Simulation summary

We ran ωB97M-V/SMD//B3LYP-D4 on HF2⁻ attack on a SiH3-SnH3 cluster representing SiGeSn with Si–Sn bond rupture in aqueous medium (3 further explicit waters, etchant at 1 mol/L, associative path) (remark: this method missed its lab check; no saddle was found, so a constrained structure stands in for it) and found that its electronic energy of the second transition state relative to the separated reactants (Si-Sn breaks) is -0.4 kJ/mol.
We ran ωB97M-V/SMD//B3LYP-D4 on the oxidation of the Ge-H bond in the SiGe cluster model Ge(SiH3)F2-H by aqueous peracetic acid (3 further explicit waters, etchant at 1 mol/L, multistep oxidation) (remark: this method missed its lab check; probably too high, as this functional overestimates saddles with a long O-O bond) and found that its electronic energy of the second transition state relative to the separated reactants (H-O forms, Ge-H breaks, O-O breaks and H transfer) is 79.0 kJ/mol.
When the hydrolytic cleavage of the Si-C bond in aqueous Si(CH3)2(OH)-CH3 (a cluster representing a low-k OSG dielectric) (3 further explicit waters, in pure water, dissociative path) is calculated with ωB97M-V/SMD//B3LYP-D4 (remark: this method missed its lab check; no saddle was found, so a constrained structure stands in for it), the electronic energy of the second transition state relative to the separated reactants (Si-O forms and 3 H transfers) is 89.9 kJ/mol.
We ran ωB97M-V/SMD//B3LYP-D4 on the aqueous cleavage of the Si-Si bond of SiH2-SiH2 in the ring SiH2(SiH2)4 (a cluster model of amorphous silicon) by F⁻ (3 further explicit waters, etchant at 1 mol/L, associative path) (remark: this method missed its lab check; no saddle was found, so a constrained structure stands in for it) and found that its electronic energy of the second transition state relative to the separated reactants (Si-Si breaks) is 11.7 kJ/mol and its electronic energy of the third transition state relative to the separated reactants (Si-O forms) is 10.4 kJ/mol.